When an ordered monolayer of the phosphonic acid C12H11O3P (R-PO(OH)2 → RPO3H* + H*, R = biphenyl-4-yl, H* on a surface anion) on clean GaN(101̄0) surface (grafting density 2.43 molecules/nm², 2 per simulation cell) is calculated with rev-vdW-DF2 (remark: not checked against measurements; protons moved, so the layer isn't quite the equation's product), the grafting energy per molecule from the vapour onto the ungrafted surface (favourable when negative) is -5.52 eV and the ΔE_rxn per unit area (vs uncoated surface + gas, negative if exothermic) is -13.4 eV/nm².
When an ordered monolayer of the sulfonic acid C18H38O3S (R-SO3H → RSO3* + H*, R = octadecyl, H* on a surface anion) on pristine m-ZrO₂(001) (grafting density 3.73 molecules/nm², 1 per simulation cell) is calculated with optB88-vdW on rev-vdW-DF2 geometries (remark: not checked against measurements; the surface may rebuild to a lower form), the grafting energy per molecule from the vapour onto the ungrafted surface (favourable when negative) is -4.97 eV.
When an ordered monolayer of the phosphonic acid C11H26NO3P (R-PO(OH)2 → RPO3H* + H*, R = 11-aminoundecyl, H* on a surface anion) on unpassivated (101̄0) face of wurtzite ZnO (grafting density 2.98 molecules/nm², 1 per simulation cell) is calculated with rev-vdW-DF2 (remark: not checked against measurements), the grafting energy per molecule from the vapour onto the ungrafted surface (favourable when negative) is -4.08 eV and the ΔE_rxn per unit area (vs uncoated surface + gas, negative if exothermic) is -12.2 eV/nm².
We ran BEEF-vdW on rev-vdW-DF2 geometries on an ordered monolayer of the sulfonic acid C10H5F17O3S (R-SO3H → RSO3* + ½ H2, R = 1H,1H,2H,2H-perfluorodecyl) on clean Ag(111) single-crystal surface (grafting density 3.47 molecules/nm², 1 per simulation cell) (remark: not checked against measurements) and found that its grafting energy per molecule from the vapour onto the ungrafted surface (favourable when negative) is -1.51 eV and its substrate work function before coating is 4.68 eV.
We ran r²SCAN+rVV10 on rev-vdW-DF2 geometries on an ordered monolayer of the carboxylic acid C12H24O2 (R-COOH → RCOO* + H*, R = undecyl, H* on a surface anion) on clean AlN(101̄0) surface (grafting density 4.32 molecules/nm², 2 per simulation cell) (remark: not checked against measurements) and found that its grafting energy per molecule from the vapour onto the ungrafted surface (favourable when negative) is -4.98 eV.
When an ordered monolayer of the sulfonic acid C8H18O3S (R-SO3H → RSO3* + ½ H2, R = octyl) on clean Au(111) single-crystal surface (grafting density 4.58 molecules/nm², 1 per simulation cell) is calculated with rev-vdW-DF2 (remark: not checked against measurements; without the herringbone reconstruction), the grafting energy per molecule from the vapour onto the ungrafted surface (favourable when negative) is -0.73 eV, the ΔE_rxn per unit area (vs uncoated surface + gas, negative if exothermic) is -3.4 eV/nm² and the substrate work function before coating is 5.44 eV.
We ran optB88-vdW on rev-vdW-DF2 geometries on an ordered monolayer of the phosphonic acid C6H7O3P (R-PO(OH)2 → RPO3H* + H*, R = phenyl, H* on a surface anion) on clean (11̄02) facet of α-phase Al₂O₃ (grafting density 2.74 molecules/nm², 2 per simulation cell) (remark: not checked against measurements; protons moved, so the layer isn't quite the equation's product) and found that its grafting energy per molecule from the vapour onto the ungrafted surface (favourable when negative) is -4.60 eV.
When an ordered monolayer of the phosphonic acid C7H9O3P (R-PO(OH)2 → RPO3H* + ½ H2, R = benzyl) on clean Al(111) single-crystal surface (grafting density 3.63 molecules/nm², 1 per simulation cell) is calculated with optB88-vdW on rev-vdW-DF2 geometries (remark: not checked against measurements; a thicker slab binds a little more weakly), the grafting energy per molecule from the vapour onto the ungrafted surface (favourable when negative) is -3.15 eV.
When an ordered monolayer of the thiol C12H26S (R-SH → RS* + ½ H2, R = dodecyl) on clean Cu(110) single-crystal surface (grafting density 4.46 molecules/nm², 2 per simulation cell) is calculated with r²SCAN+rVV10 on rev-vdW-DF2 geometries (remark: not checked against measurements; without the metal adatoms that real thiolates bind; a thicker slab binds a little more weakly), the grafting energy per molecule from the vapour onto the ungrafted surface (favourable when negative) is -2.68 eV.
We ran r²SCAN+rVV10 on rev-vdW-DF2 geometries on an ordered monolayer of the phosphonic acid C18H39O3P (R-PO(OH)2 → RPO3H* + ½ H2, R = octadecyl) on bare Ti(0001) (4.49 molecules per nm², 1 per cell) (remark: not checked against measurements; r2SCAN+rVV10's magnetism here may be an artefact; without spin, though the layer may be magnetic) and found that its grafting energy per molecule from the vapour onto the ungrafted surface (favourable when negative) is -5.65 eV.
When an ordered monolayer of the thiol C12H26S (R-SH → RS* + H*, R = dodecyl, H* on a surface anion) on bare MgO(100) (4.55 molecules per nm², 2 per cell) is calculated with BEEF-vdW on rev-vdW-DF2 geometries (remark: not checked against measurements; protons moved, so the layer isn't quite the equation's product), the grafting energy per molecule from the vapour onto the ungrafted surface (favourable when negative) is -1.01 eV.
When an ordered monolayer of the alcohol C12H26O (R-OH → RO* + H*, R = dodecyl, H* on a surface anion) on bare rutile TiO2(110) (2.61 molecules per nm², 1 per cell) is calculated with BEEF-vdW on rev-vdW-DF2 geometries (remark: not checked against measurements; sensitive to the slab's thickness), the grafting energy per molecule from the vapour onto the ungrafted surface (favourable when negative) is -1.53 eV.
We ran BEEF-vdW on rev-vdW-DF2 geometries on an ordered monolayer of the amine C4H11N (R-NH2 → RNH2*, R = butyl) on clean Ta(110) single-crystal surface (grafting density 3.72 molecules/nm², 2 per simulation cell) (remark: not checked against measurements) and found that its grafting energy per molecule from the vapour onto the ungrafted surface (favourable when negative) is -0.94 eV and its substrate work function before coating is 5.01 eV.